First-principles data

According to r²SCAN+rVV10, epitaxial Au strained to the in-plane lattice of Pt(110) (remark: this method missed its lab check on wetting; the slab's magnetism may be an artefact) has an energy per atom to add monolayer 1 from the unstrained bulk metal (negative if it wets) of -0.49 eV, an energy per atom to add monolayer 2 from the unstrained bulk metal of -0.06 eV, a change in surface energy from the first monolayer, against the bulk metal of -0.71 J/m² and a binding energy per atom of the first monolayer against free atoms (positive if bound) of 4.30 eV. According to RPBE, pseudomorphic Pd on TiN(111) with a full monolayer of O on the next N sites (remark: the same calculation in r2SCAN+rVV10 missed its lab check on wetting; this method wrongly makes the bulk metal magnetic; an idealized termination) has an energy per atom to add monolayer 1 from the unstrained bulk metal (negative if it wets) of 1.27 eV, an energy per atom to add monolayer 2 from the unstrained bulk metal of -0.06 eV, an energy per atom to add monolayer 3 from the unstrained bulk metal of 0.02 eV and a change in surface energy from the first monolayer, against the bulk metal of 2.62 J/m². At the r²SCAN+rVV10 level, epitaxial Al strained to the in-plane lattice of Zn(0001) (remark: this method missed its lab check on wetting) shows an energy per atom to add monolayer 1 from the unstrained bulk metal (negative if it wets) of 0.33 eV, an energy per atom to add monolayer 2 from the unstrained bulk metal of 0.18 eV, an energy per atom to add monolayer 3 from the unstrained bulk metal of 0.17 eV, a change in surface energy from the first monolayer, against the bulk metal of 0.90 J/m², a binding energy per atom of the first monolayer against free atoms (positive if bound) of 3.41 eV and an energy per atom to bury the first monolayer under the substrate's top layer of -0.04 eV. According to PBEsol, epitaxial Pt strained to the in-plane lattice of Zr(0001) (remark: the same calculation in r2SCAN+rVV10 missed its lab check on wetting) has an energy per atom to add monolayer 1 from the unstrained bulk metal (negative if it wets) of -1.02 eV, an energy per atom to add monolayer 2 from the unstrained bulk metal of 1.03 eV, an energy per atom to add monolayer 3 from the unstrained bulk metal of 0.47 eV, a change in surface energy from the first monolayer, against the bulk metal of -1.87 J/m² and an energy per atom to bury the first monolayer under the substrate's top layer of -0.01 eV. At the PBEsol level, epitaxial Nb strained to the in-plane lattice of Al(100) (remark: the same calculation in r2SCAN+rVV10 missed its lab check on wetting) shows an energy per atom to add monolayer 1 from the unstrained bulk metal (negative if it wets) of 0.55 eV, an energy per atom to add monolayer 2 from the unstrained bulk metal of 0.11 eV, an energy per atom to add monolayer 3 from the unstrained bulk metal of 0.16 eV, a change in surface energy from the first monolayer, against the bulk metal of 1.10 J/m² and an energy per atom to bury the first monolayer under the substrate's top layer of -0.90 eV. At the RPBE level, pseudomorphic Os on Pt(110) (remark: the same calculation in r2SCAN+rVV10 missed its lab check on wetting; includes a change of the substrate itself) shows an energy per atom to add monolayer 1 from the unstrained bulk metal (negative if it wets) of 1.21 eV, a change in surface energy from the first monolayer, against the bulk metal of 1.73 J/m², a binding energy per atom of the first monolayer against free atoms (positive if bound) of 6.38 eV and an energy per atom to bury the first monolayer under the substrate's top layer of -0.64 eV. At the RPBE level, epitaxial Ir strained to the in-plane lattice of Ta(110) (remark: the same calculation in r2SCAN+rVV10 missed its lab check on wetting) shows an energy per atom to add monolayer 1 from the unstrained bulk metal (negative if it wets) of -0.62 eV, an energy per atom to add monolayer 2 from the unstrained bulk metal of 0.78 eV, an energy per atom to add monolayer 3 from the unstrained bulk metal of 0.32 eV, a change in surface energy from the first monolayer, against the bulk metal of -1.25 J/m², a binding energy per atom of the first monolayer against free atoms (positive if bound) of 7.15 eV and an energy per atom to bury the first monolayer under the substrate's top layer of 0.14 eV. According to RPBE, epitaxial Fe strained to the in-plane lattice of Au(111) (remark: the same calculation in r2SCAN+rVV10 missed its lab check on wetting) has an energy per atom to add monolayer 1 from the unstrained bulk metal (negative if it wets) of 1.10 eV, an energy per atom to add monolayer 2 from the unstrained bulk metal of -0.02 eV, an energy per atom to add monolayer 3 from the unstrained bulk metal of 0.44 eV, a change in surface energy from the first monolayer, against the bulk metal of 2.30 J/m², a binding energy per atom of the first monolayer against free atoms (positive if bound) of 3.17 eV and an energy per atom to bury the first monolayer under the substrate's top layer of -0.72 eV. At the rev-vdW-DF2 level, epitaxial Rh strained to the in-plane lattice of Cu(100) (remark: the same calculation in r2SCAN+rVV10 missed its lab check on wetting; a stack has a lower form in a 2×2 cell) shows an energy per atom to add monolayer 1 from the unstrained bulk metal (negative if it wets) of 0.54 eV, an energy per atom to add monolayer 2 from the unstrained bulk metal of 0.18 eV, a change in surface energy from the first monolayer, against the bulk metal of 1.32 J/m², a binding energy per atom of the first monolayer against free atoms (positive if bound) of 5.58 eV and an energy per atom to bury the first monolayer under the substrate's top layer of -0.21 eV. At the rev-vdW-DF2 level, epitaxial Ir strained to the in-plane lattice of Mo(110) (remark: the same calculation in r2SCAN+rVV10 missed its lab check on wetting) shows an energy per atom to add monolayer 1 from the unstrained bulk metal (negative if it wets) of -0.42 eV, an energy per atom to add monolayer 2 from the unstrained bulk metal of 0.53 eV, an energy per atom to add monolayer 3 from the unstrained bulk metal of 0.26 eV, a change in surface energy from the first monolayer, against the bulk metal of -0.96 J/m², a binding energy per atom of the first monolayer against free atoms (positive if bound) of 8.13 eV and an energy per atom to bury the first monolayer under the substrate's top layer of 0.41 eV. According to r²SCAN+rVV10, pseudomorphic Au on Os(0001) (remark: this method missed its lab check on wetting) has an energy per atom to add monolayer 1 from the unstrained bulk metal (negative if it wets) of -0.42 eV, an energy per atom to add monolayer 2 from the unstrained bulk metal of -0.02 eV, an energy per atom to add monolayer 3 from the unstrained bulk metal of 0.05 eV, a change in surface energy from the first monolayer, against the bulk metal of -1.04 J/m², a binding energy per atom of the first monolayer against free atoms (positive if bound) of 4.24 eV and an energy per atom to bury the first monolayer under the substrate's top layer of 1.84 eV. At the PBEsol level, epitaxial Rh strained to the in-plane lattice of Os(0001) (remark: the same calculation in r2SCAN+rVV10 missed its lab check on wetting) shows an energy per atom to add monolayer 1 from the unstrained bulk metal (negative if it wets) of -0.39 eV, an energy per atom to add monolayer 2 from the unstrained bulk metal of 0.06 eV, an energy per atom to add monolayer 3 from the unstrained bulk metal of 0.07 eV, a change in surface energy from the first monolayer, against the bulk metal of -0.97 J/m², a binding energy per atom of the first monolayer against free atoms (positive if bound) of 7.07 eV and an energy per atom to bury the first monolayer under the substrate's top layer of 0.58 eV. According to PBEsol, pseudomorphic gold on a bare TiN (111) surface terminated by titanium (remark: the same calculation in r2SCAN+rVV10 missed its lab check on wetting; the slab's magnetism may be an artefact) has an energy per atom to add monolayer 1 from the unstrained bulk metal (negative if it wets) of -1.00 eV, an energy per atom to add monolayer 2 from the unstrained bulk metal of -0.06 eV, an energy per atom to add monolayer 3 from the unstrained bulk metal of 0.11 eV, a change in surface energy from the first monolayer, against the bulk metal of -2.06 J/m² and a binding energy per atom of the first monolayer against free atoms (positive if bound) of 4.73 eV. According to PBEsol, pseudomorphic Os on Zn(0001) (remark: the same calculation in r2SCAN+rVV10 missed its lab check on wetting) has an energy per atom to add monolayer 1 from the unstrained bulk metal (negative if it wets) of 1.41 eV, an energy per atom to add monolayer 2 from the unstrained bulk metal of 0.23 eV, an energy per atom to add monolayer 3 from the unstrained bulk metal of 0.11 eV, a change in surface energy from the first monolayer, against the bulk metal of 3.86 J/m², a binding energy per atom of the first monolayer against free atoms (positive if bound) of 8.06 eV and an energy per atom to bury the first monolayer under the substrate's top layer of -0.63 eV. According to PBEsol, epitaxial Co strained to the in-plane lattice of Ru(0001) (remark: the same calculation in r2SCAN+rVV10 missed its lab check on wetting) has an energy per atom to add monolayer 1 from the unstrained bulk metal (negative if it wets) of 0.12 eV, an energy per atom to add monolayer 2 from the unstrained bulk metal of 0.14 eV, an energy per atom to add monolayer 3 from the unstrained bulk metal of 0.26 eV, a change in surface energy from the first monolayer, against the bulk metal of 0.32 J/m², a binding energy per atom of the first monolayer against free atoms (positive if bound) of 5.70 eV and an energy per atom to bury the first monolayer under the substrate's top layer of 0.29 eV. At the PBEsol level, epitaxial Nb strained to the in-plane lattice of Ru(0001) (remark: the same calculation in r2SCAN+rVV10 missed its lab check on wetting) shows an energy per atom to add monolayer 1 from the unstrained bulk metal (negative if it wets) of 0.10 eV, an energy per atom to add monolayer 2 from the unstrained bulk metal of 0.29 eV, an energy per atom to add monolayer 3 from the unstrained bulk metal of 0.40 eV, a change in surface energy from the first monolayer, against the bulk metal of 0.25 J/m² and an energy per atom to bury the first monolayer under the substrate's top layer of 0.04 eV. At the PBEsol level, pseudomorphic W on Re(0001) (remark: the same calculation in r2SCAN+rVV10 missed its lab check on wetting) shows an energy per atom to add monolayer 1 from the unstrained bulk metal (negative if it wets) of 0.41 eV, an energy per atom to add monolayer 2 from the unstrained bulk metal of 0.37 eV, an energy per atom to add monolayer 3 from the unstrained bulk metal of 0.43 eV, a change in surface energy from the first monolayer, against the bulk metal of 1.00 J/m² and a binding energy per atom of the first monolayer against free atoms (positive if bound) of 8.73 eV. According to PBEsol, epitaxial Al strained to the in-plane lattice of Au(111) (remark: the same calculation in r2SCAN+rVV10 missed its lab check on wetting) has an energy per atom to add monolayer 1 from the unstrained bulk metal (negative if it wets) of -0.32 eV, an energy per atom to add monolayer 2 from the unstrained bulk metal of -0.09 eV, an energy per atom to add monolayer 3 from the unstrained bulk metal of 0.05 eV, a change in surface energy from the first monolayer, against the bulk metal of -0.71 J/m², a binding energy per atom of the first monolayer against free atoms (positive if bound) of 4.13 eV and an energy per atom to bury the first monolayer under the substrate's top layer of -0.33 eV. According to r²SCAN+rVV10, epitaxial Ru strained to the in-plane lattice of Mg(0001) (remark: this method missed its lab check on wetting) has an energy per atom to add monolayer 1 from the unstrained bulk metal (negative if it wets) of 2.16 eV, an energy per atom to add monolayer 2 from the unstrained bulk metal of 0.47 eV, an energy per atom to add monolayer 3 from the unstrained bulk metal of 0.94 eV, a change in surface energy from the first monolayer, against the bulk metal of 3.97 J/m², a binding energy per atom of the first monolayer against free atoms (positive if bound) of 4.51 eV and an energy per atom to bury the first monolayer under the substrate's top layer of -1.31 eV. According to PBEsol, epitaxial Co strained to the in-plane lattice of Pd(110) (remark: the same calculation in r2SCAN+rVV10 missed its lab check on wetting) has an energy per atom to add monolayer 1 from the unstrained bulk metal (negative if it wets) of 0.39 eV, an energy per atom to add monolayer 2 from the unstrained bulk metal of 0.63 eV, a change in surface energy from the first monolayer, against the bulk metal of 0.59 J/m², a binding energy per atom of the first monolayer against free atoms (positive if bound) of 5.43 eV and an energy per atom to bury the first monolayer under the substrate's top layer of -0.12 eV. According to RPBE, epitaxial Au strained to the in-plane lattice of Ag(100) (remark: the same calculation in r2SCAN+rVV10 missed its lab check on wetting) has an energy per atom to add monolayer 1 from the unstrained bulk metal (negative if it wets) of -0.10 eV, an energy per atom to add monolayer 2 from the unstrained bulk metal of 0.05 eV, an energy per atom to add monolayer 3 from the unstrained bulk metal of 0.02 eV, a change in surface energy from the first monolayer, against the bulk metal of -0.19 J/m², a binding energy per atom of the first monolayer against free atoms (positive if bound) of 2.56 eV and an energy per atom to bury the first monolayer under the substrate's top layer of 0.00 eV. According to RPBE, epitaxial Al strained to the in-plane lattice of Ir(100) (remark: the same calculation in r2SCAN+rVV10 missed its lab check on wetting) has an energy per atom to add monolayer 1 from the unstrained bulk metal (negative if it wets) of -1.23 eV, an energy per atom to add monolayer 2 from the unstrained bulk metal of -0.21 eV, an energy per atom to add monolayer 3 from the unstrained bulk metal of -0.01 eV, a change in surface energy from the first monolayer, against the bulk metal of -2.61 J/m², a binding energy per atom of the first monolayer against free atoms (positive if bound) of 4.39 eV and an energy per atom to bury the first monolayer under the substrate's top layer of -0.27 eV. At the RPBE level, a pseudomorphically strained V thin film on face-centered cubic Co(110) (remark: the same calculation in r2SCAN+rVV10 missed its lab check on wetting) shows an energy per atom to add monolayer 1 from the unstrained bulk metal (negative if it wets) of 0.12 eV, an energy per atom to add monolayer 2 from the unstrained bulk metal of 0.25 eV, an energy per atom to add monolayer 3 from the unstrained bulk metal of 0.13 eV, a change in surface energy from the first monolayer, against the bulk metal of 0.22 J/m², a binding energy per atom of the first monolayer against free atoms (positive if bound) of 4.71 eV and an energy per atom to bury the first monolayer under the substrate's top layer of -0.09 eV. According to RPBE, epitaxial Pt strained to the in-plane lattice of Nb(110) (remark: the same calculation in r2SCAN+rVV10 missed its lab check on wetting) has an energy per atom to add monolayer 1 from the unstrained bulk metal (negative if it wets) of -1.15 eV, an energy per atom to add monolayer 2 from the unstrained bulk metal of 0.36 eV, an energy per atom to add monolayer 3 from the unstrained bulk metal of 0.18 eV, a change in surface energy from the first monolayer, against the bulk metal of -2.35 J/m², a binding energy per atom of the first monolayer against free atoms (positive if bound) of 5.98 eV and an energy per atom to bury the first monolayer under the substrate's top layer of 0.55 eV.